Relaxed structures from a DFT study of MoF6 adsorbed on bare bixbyite Y2O3(111)

They can include metastable forms and reference structures, such as a clean host or a free molecule. Learned potentials proposed many of the starting structures, and made any amorphous part.

A slab (F6MoO72Y48), relaxed in r2SCAN+rVV10 with the first 40 atoms held:
127
Lattice="14.9658 0 0 -7.4829 12.9608 0 0 0 29" pbc="T T F"
O -0.028 6.558 5
O -1.793 9.699 5
O 1.81 9.658 5.001
O 3.585 6.307 5.317
O -3.818 6.697 5.316
O 0.222 12.912 5.317
O 9.199 3.11 5.449
O 7.665 6.412 5.45
O 10.955 0.029 5.457
O 5.573 3.434 5.451
O 2.027 3.454 5.459
O 9.457 9.473 5.458
Y 7.277 2.026 5.811
Y 9.565 5.29 5.811
Y 5.596 5.64 5.811
Y -0.003 8.639 5.75
Y -1.866 5.791 5.893
Y 3.393 8.45 5.894
Y -1.538 11.675 5.894
Y 11.103 2.109 6.04
Y 3.754 2.286 6.041
Y 1.62 5.535 6.039
Y 7.582 8.562 6.041
Y -3.504 8.785 6.039
Y 1.873 11.597 6.039
Y 0.318 2.337 6.259
Y -5.621 11.512 6.259
Y 5.294 12.068 6.259
O 1.976 0.774 6.368
O 13.301 1.325 6.368
O 7.161 10.857 6.368
O 5.379 0.816 6.641
O 11.563 4.25 6.64
O 5.496 7.889 6.642
O -0.355 4.382 6.806
O 3.86 10.463 6.805
O -3.515 11.072 6.805
O -1.696 7.598 7.076
O 1.743 7.694 7.076
O -0.058 10.624 7.076
O 7.552 2.291 7.977
O 5.678 5.281 7.981
O 9.204 5.405 7.977
O 10.994 1.898 8.211
O 3.626 2.489 8.213
O 7.814 8.577 8.214
O 0.294 2.102 8.437
O 2.01 5.132 8.357
O -4.056 8.651 8.357
O -5.793 11.648 8.44
O 2.023 12.143 8.364
O 5.504 12.155 8.442
Y 2.141 0.876 8.802
Y 5.589 1.353 8.818
Y 13.13 1.408 8.833
Y 11.012 4.162 8.808
Y 5.846 7.464 8.811
Y 7.175 10.669 8.847
Y 0.007 4.317 9.013
Y 7.481 4.332 9.02
Y -3.722 10.78 9.019
Y 3.721 10.802 9.031
Y 9.102 1.19 9.211
Y 3.946 4.487 9.23
Y 1.823 7.243 9.207
Y 9.379 7.303 9.231
Y -2.142 7.731 9.188
Y 0.272 10.942 9.22
O -0.285 6.508 9.594
O 1.963 9.453 9.62
O -1.703 9.898 9.591
O -2.007 3.507 9.672
O 5.442 9.473 9.686
O -3.436 12.945 9.675
O 11.314 6.142 9.825
O 3.96 6.742 9.824
O 7.136 0.1 9.86
O 5.749 3.256 10.051
O 9.284 3.369 10.054
O 7.409 6.369 10.061
O 1.699 1.037 10.946
O 13.21 0.936 10.96
O 7.571 10.955 10.972
O 0.367 4.242 11.227
O 3.589 11.152 11.248
O -3.904 10.595 11.265
O 9.49 0.762 11.392
O 3.397 4.389 11.413
O 9.604 7.854 11.396
O 0.234 10.786 11.532
O -1.975 7.805 11.591
O 1.647 7.333 11.666
Y -0.308 6.279 11.778
Y 2.131 9.563 11.815
Y -1.86 9.921 11.827
Y -4.079 12.84 11.912
Y -1.625 3.102 11.986
Y 11.206 6.351 12.002
Y 3.844 6.548 11.999
Y 5.605 9.996 11.996
Y 7.558 0.099 12.052
Y 1.868 2.851 12.147
Y 11.573 0.186 12.173
Y 9.38 3.035 12.225
Y 5.412 3.362 12.216
Y 7.679 6.631 12.231
Y 9.054 9.926 12.2
Y 7.462 12.959 12.275
O 7.313 2.245 12.525
O -2.032 5.177 12.56
O 9.38 5.223 12.577
O 5.762 5.547 12.569
O 3.984 8.628 12.55
O 3.852 1.894 12.658
O 11.38 2.342 12.704
O 7.271 8.704 12.731
O 0.03 2.078 13.017
O 5.676 11.934 13.031
O -5.697 11.95 13.006
O -1.997 12.12 12.978
F -0.69 9.972 13.922
F -2.969 10.076 14.01
F 0.2 12.189 14.172
Mo -1.705 11.515 14.664
F 5.853 0.313 15.237
F -3.219 11.629 15.697
F -0.781 10.942 16.161

A slab (F6MoO72Y48), relaxed in r2SCAN+rVV10 with the first 40 atoms held:
127
Lattice="14.9658 0 0 -7.4829 12.9608 0 0 0 29" pbc="T T F"
O -0.028 6.558 5
O -1.793 9.699 5
O 1.81 9.658 5.001
O 3.585 6.307 5.317
O -3.818 6.697 5.316
O 0.222 12.912 5.317
O 9.199 3.11 5.449
O 7.665 6.412 5.45
O 10.955 0.029 5.457
O 5.573 3.434 5.451
O 2.027 3.454 5.459
O 9.457 9.473 5.458
Y 7.277 2.026 5.811
Y 9.565 5.29 5.811
Y 5.596 5.64 5.811
Y -0.003 8.639 5.75
Y -1.866 5.791 5.893
Y 3.393 8.45 5.894
Y -1.538 11.675 5.894
Y 11.103 2.109 6.04
Y 3.754 2.286 6.041
Y 1.62 5.535 6.039
Y 7.582 8.562 6.041
Y -3.504 8.785 6.039
Y 1.873 11.597 6.039
Y 0.318 2.337 6.259
Y -5.621 11.512 6.259
Y 5.294 12.068 6.259
O 1.976 0.774 6.368
O 13.301 1.325 6.368
O 7.161 10.857 6.368
O 5.379 0.816 6.641
O 11.563 4.25 6.64
O 5.496 7.889 6.642
O -0.355 4.382 6.806
O 3.86 10.463 6.805
O -3.515 11.072 6.805
O -1.696 7.598 7.076
O 1.743 7.694 7.076
O -0.058 10.624 7.076
O 7.53 2.293 7.965
O 5.662 5.273 7.971
O 9.206 5.408 7.968
O 11.009 1.896 8.213
O 3.626 2.483 8.213
O 7.819 8.569 8.207
O 1.994 5.144 8.377
O -4.063 8.65 8.35
O -5.811 11.656 8.437
O 2.041 12.131 8.35
O 5.526 12.149 8.435
O 0.272 2.096 8.457
Y 2.147 0.886 8.807
Y 5.598 1.32 8.836
Y 11.012 4.158 8.808
Y 5.846 7.428 8.789
Y 7.181 10.665 8.793
Y 13.111 1.38 8.905
Y -0.004 4.326 9.03
Y 7.471 4.323 8.997
Y -3.747 10.793 9.01
Y 3.735 10.823 9.019
Y 9.087 1.19 9.172
Y 3.936 4.477 9.225
Y 1.829 7.279 9.232
Y 9.382 7.293 9.223
Y -2.148 7.755 9.196
Y 0.295 10.919 9.213
O -0.288 6.541 9.609
O 5.461 9.438 9.635
O -1.724 9.935 9.556
O 12.948 3.476 9.719
O 2.036 9.49 9.669
O -3.451 12.947 9.682
O 7.173 0.051 9.849
O 11.329 6.144 9.82
O 3.96 6.739 9.825
O 5.752 3.239 10.049
O 9.259 3.401 10.015
O 7.401 6.358 10.048
O 1.689 1.066 10.945
O 7.497 10.993 10.955
O 13.125 0.832 11.082
O 0.346 4.268 11.245
O -3.991 10.545 11.224
O 9.501 0.85 11.271
O 3.817 11.162 11.254
O 3.386 4.381 11.387
O 9.579 7.839 11.388
O 0.229 10.639 11.507
O 1.647 7.374 11.722
O -2.006 7.853 11.655
Y -0.319 6.324 11.791
Y 5.624 9.862 11.821
Y -1.877 10.071 11.75
Y 2.209 9.699 11.904
Y -1.669 3.099 12.017
Y 11.205 6.356 11.994
Y 3.814 6.521 11.996
Y -3.923 12.821 11.994
Y 0.091 0.079 12.126
Y 9.022 9.939 12.132
Y 0.064 12.908 12.104
Y 1.871 2.882 12.154
Y 9.311 3.046 12.181
Y 5.423 3.32 12.218
Y 7.668 6.605 12.216
Y 11.271 0.217 12.285
O 4.043 8.6 12.502
O 7.307 2.172 12.567
O -2.037 5.186 12.582
O 9.362 5.23 12.575
O 5.754 5.515 12.565
O -1.929 12.12 12.561
O 3.808 1.946 12.709
O 11.309 2.389 12.69
O 7.258 8.695 12.693
O 0.02 2.062 13.004
O -5.708 11.934 12.99
F 1.945 11.881 13.175
O 5.892 11.714 13.426
F 11.639 0.078 14.629
F 4.234 10.42 14.996
Mo 5.511 11.753 15.165
F 14.198 0.144 15.49
F 6.712 10.502 15.745
F 4.805 12.094 16.854
